DFT results

DFT (r2SCAN) run on Ti6WAl5 [Cmmm] finished: absorption cross section per particle volume (C_abs/V) for a small sphere immersed in water, 400 to 700 nm = 13 μm²/μm³, absorption cross section per particle volume (C_abs/V) for a small sphere immersed in water, 700 to 1350 nm = 4.2 μm²/μm³
DFT (r2SCAN) run on Au5Sb [P4/mmm] finished: absorption cross section per particle volume (C_abs/V) for a small sphere immersed in water, 400 to 700 nm = 15 μm²/μm³, absorption cross section per particle volume (C_abs/V) for a small sphere immersed in water, 700 to 1350 nm = 2.9 μm²/μm³
DFT (r2SCAN) run on BaCaGaGeN [P21/m] finished: absorption cross section per particle volume (C_abs/V) for a small sphere immersed in water, 400 to 700 nm = 11 μm²/μm³, absorption cross section per particle volume (C_abs/V) for a small sphere immersed in water, 700 to 1350 nm = 3.2 μm²/μm³
DFT (r2SCAN) run on Nb6PdAu [Pm-3] finished: absorption cross section per particle volume (C_abs/V) for a small sphere immersed in water, 400 to 700 nm = 10 μm²/μm³, absorption cross section per particle volume (C_abs/V) for a small sphere immersed in water, 700 to 1350 nm = 3.0 μm²/μm³
DFT (r2SCAN) run on CaPd2In2 [P4/nmm] finished: absorption cross section per particle volume (C_abs/V) for a small sphere immersed in water, 400 to 700 nm = 37 μm²/μm³, absorption cross section per particle volume (C_abs/V) for a small sphere immersed in water, 700 to 1350 nm = 3.7 μm²/μm³
DFT (r2SCAN) run on AuSc6Se5 [C2/m] finished: absorption cross section per particle volume (C_abs/V) for a small sphere immersed in water, 400 to 700 nm = 33 μm²/μm³, absorption cross section per particle volume (C_abs/V) for a small sphere immersed in water, 700 to 1350 nm = 7.2 μm²/μm³
DFT (r2SCAN) run on TiTa2Nb5 [I4/mmm] finished: absorption cross section per particle volume (C_abs/V) for a small sphere immersed in water, 400 to 700 nm = 15 μm²/μm³, absorption cross section per particle volume (C_abs/V) for a small sphere immersed in water, 700 to 1350 nm = 4.0 μm²/μm³
DFT (r2SCAN) run on γ-SrRh2As2 finished: absorption cross section per particle volume (C_abs/V) for a small sphere immersed in water, 400 to 700 nm = 20 μm²/μm³, absorption cross section per particle volume (C_abs/V) for a small sphere immersed in water, 700 to 1350 nm = 9.2 μm²/μm³